Simulation summary

La4InSb2 in I-42d was studied in r²SCAN+rVV10, where its distance between the nearest lanthanum and indium atoms equals 3.23 Å and its distance between the nearest lanthanum and antimony atoms equals 3.23 Å.
Within HSE06, Ba2AlTaO6 in R-3m is found to have a calculated energy band gap of 4.88 eV.
α-ZnP2O6 in C2/c was studied in r²SCAN shifted to the HSE06 gap, where its absorption threshold for vertical transitions at α = 1 μm⁻¹ equals 7.41 eV, its calculated absorption threshold measured from the band-gap energy equals 0.33 eV, its absorption threshold for vertical transitions at α = 10 μm⁻¹ equals 8.71 eV, its direct absorption coefficient at 589 nm equals 0.00 per μm and its maximum theoretical PV efficiency for a 0.5-micrometer-thick absorber (direct absorption only) equals 0.0 %.
Within r²SCAN, Mo4TaTi in Cmmm, no. 65 is found to have a Ti 3d PDOS per atom integrated over occupied states of 2.8, an occupied Ti 3d band centre relative to E_F of -1.63 eV, a Ta 5d PDOS per atom integrated over occupied states of 3.9, an occupied Ta 5d band centre relative to E_F of -2.20 eV, a Mo 4d PDOS per atom integrated over occupied states of 5.3 and an occupied Mo 4d band centre relative to E_F of -2.23 eV.
Sn2RuCa2 in C2/m, no. 12 was studied in r²SCAN, where its ρ × λ (worst axis) equals 39.4 ×10⁻¹⁶ Ω m².
Within r²SCAN, ScMg2In in Amm2 is found to have a reflectivity at 450 nm of 53 %, a reflectivity at 550 nm of 58 %, a reflectivity at 633 nm of 63 % and a reflectivity at 650 nm of 63 %.
LaPd2Sn2 in I4/mmm was studied in r²SCAN, where its N(E_F) with SOC equals 0.51 per eV per atom.
BaScMgBi2 in I-4m2 was studied in r²SCAN+rVV10, where its formation energy per atom equals -0.79 eV atom⁻¹.
Within r²SCAN, Fe2ZrSiC in Cmcm, no. 63 is found to have a K_0 of 178 GPa.
Within r²SCAN+rVV10 shifted to the HSE06 gap, LiCa2InCl6 in R3 is found to have an absorption threshold for vertical transitions at α = 1 μm⁻¹ of 4.32 eV, a calculated absorption threshold measured from the band-gap energy of 0.04 eV, an absorption threshold for vertical transitions at α = 10 μm⁻¹ of 4.59 eV, a direct absorption coefficient at 589 nm of 0.00 per μm and a maximum theoretical PV efficiency for a 0.5-micrometer-thick absorber (direct absorption only) of 0.0 %.
SnNpLi2Se4 in P2/m, no. 10 was studied in r²SCAN, where its average volume of lithium atoms by Bader partitioning equals 4.3 Å³, its average volume of neptunium atoms by Bader partitioning equals 20.5 Å³, its average volume of tin atoms by Bader partitioning equals 22.4 Å³ and its average volume of selenium atoms by Bader partitioning equals 35.5 Å³.
Within r²SCAN, Ga2Pd5Y in I4/mmm, no. 139 (remark: metallic, and in good metals electrons carry most of the heat) is found to have a bulk modulus divided by modulus of rigidity of 2.52, a longitudinal sound velocity of 4.74 km s⁻¹, a shear wave velocity of 2.42 km s⁻¹, an average sound speed v_avg of 2.71 km s⁻¹, a Θ_D of 321 K and a κ_ph,min of 0.84 W m-1 K-1.